Simulation summary

CaIrO3-type sodium magnesium fluoride by r2SCAN => mean surface energy of the equilibrium shape 0.64 J/m², flatness of the equilibrium shape 1.04, elongation of the equilibrium shape 1.19, formation energy of a 5 nm particle -3.425 eV per atom
NpOSe (P4/nmm), face: (0 0 1) by r2SCAN => mean surface energy of the equilibrium shape 0.59 J/m², share of the equilibrium shape on its main form of face 64 %, elongation of the equilibrium shape 1, share of the equilibrium shape on {001} 64 %
HfSn(PO4)2 (C2/c) by r2SCAN => mean surface energy of the equilibrium shape 0.53 J/m², share of the equilibrium shape on its main form of face 43 %, flatness of the equilibrium shape 2.01, elongation of the equilibrium shape 1.06, sphericity of the equilibrium shape 0.77, formation energy of a 5 nm particle -2.550 eV per atom
NaLaTiO4 (P4/nmm) by r2SCAN => mean surface energy of the equilibrium shape 0.73 J/m², share of the equilibrium shape on its main form of face 49 %, flatness of the equilibrium shape 2.01, elongation of the equilibrium shape 1, sphericity of the equilibrium shape 0.82, formation energy of a 5 nm particle -3.153 eV per atom
LaB2C2 (P4/mbm) by r2SCAN => mean surface energy of the equilibrium shape 1.58 J/m², share of the equilibrium shape on its main form of face 47 %, flatness of the equilibrium shape 1.1, elongation of the equilibrium shape 1, sphericity of the equilibrium shape 0.95, formation energy of a 5 nm particle -0.380 eV per atom
delafossite LaCuO2 (R-3m) by r2SCAN => mean surface energy of the equilibrium shape 0.62 J/m², share of the equilibrium shape on its main form of face 95 %, flatness of the equilibrium shape 1, elongation of the equilibrium shape 1.68, sphericity of the equilibrium shape 0.79, formation energy of a 5 nm particle -2.389 eV per atom
NpOS (P4/nmm), face: (0 0 1) by r2SCAN => mean surface energy of the equilibrium shape 0.95 J/m², share of the equilibrium shape on its main form of face 34 %, flatness of the equilibrium shape 1.46, elongation of the equilibrium shape 1, sphericity of the equilibrium shape 0.91, formation energy of a 5 nm particle -2.720 eV per atom
EuCu2Te2 (P-3m1), face: (0 0 1) by r2SCAN+rVV10 => mean surface energy of the equilibrium shape 0.34 J/m², share of the equilibrium shape on its main form of face 74 %, flatness of the equilibrium shape 1.29, elongation of the equilibrium shape 1, sphericity of the equilibrium shape 0.84, formation energy of a 5 nm particle -0.678 eV per atom
SrZnOS (P63mc) by r2SCAN => mean surface energy of the equilibrium shape 0.71 J/m², flatness of the equilibrium shape 1, formation energy of a 5 nm particle -1.929 eV per atom
Sr3Cu2As2F2 (R-3m) by r2SCAN => mean surface energy of the equilibrium shape 0.68 J/m², share of the equilibrium shape on its main form of face 33 %, flatness of the equilibrium shape 1.61, elongation of the equilibrium shape 1, sphericity of the equilibrium shape 0.90, formation energy of a 5 nm particle -1.891 eV per atom
InHfS2 (R-3m) by r2SCAN => mean surface energy of the equilibrium shape 0.27 J/m², share of the equilibrium shape on its main form of face 47 %, flatness of the equilibrium shape 2.48, elongation of the equilibrium shape 1, formation energy of a 5 nm particle -1.238 eV per atom
LaAgO2 (R-3m) by r2SCAN => mean surface energy of the equilibrium shape 0.61 J/m², share of the equilibrium shape on its main form of face 85 %, flatness of the equilibrium shape 1, elongation of the equilibrium shape 1.51, sphericity of the equilibrium shape 0.83, formation energy of a 5 nm particle -2.261 eV per atom